Within r²SCAN, HfCoZn in Imma is found to have a density ρ of 11.30 g cm⁻³, a signed distance to the hull of all other phases (positive above) of 78 meV/atom, an E<sub>coh</sub> of 4.42 eV per atom and a density of states at the Fermi level of 0.60 per eV per atom. Within r2SCAN+U, a (001) slab of Li<sub>3</sub>Mn<sub>3</sub>Ti<sub>2</sub>O<sub>10</sub> in C2/m (on: anion) is found to have an adsorption energy of atomic hydrogen on a surface anion of -0.85 eV.